DFT results

Calculations on tetragonal Pb2ZrTiO6(100) [perovskite (110)] on top of cubic ZnAl2O4(110), coincidence cell 2 with r²SCAN+rVV10 yield an interfacial work of separation of 3.05 J/m2, a shortest film–substrate distance of 1.81 Å and an interfacial dipole energy of -1.21 eV. Calculations on Ta(110)/AlF3(11−20) with r²SCAN+rVV10 (remark: this method failed a lab check: a work of adhesion's change between two substrates) yield an interfacial work of separation of 0.740 J/m2, a Wad (capped at 2γ_metal) of 0.742 J/m2 and a contact angle of 138 deg. With r²SCAN+rVV10, we obtain for P4/mmm TiAlN2(001) [rock salt (100)] on Pm-3m LaZn(100) an interfacial work of separation of 2.15 J/m2, a shortest film–substrate distance of 2.01 Å and a Φ(TiAlN2) − Φ(LaZn) of -2.42 eV. With r²SCAN+rVV10, we obtain for Fm-3m Ag(110) on R-3m NaHF2(01-12) (remark: this method failed a lab check: work of separation) an interfacial work of separation of 0.313 J/m2.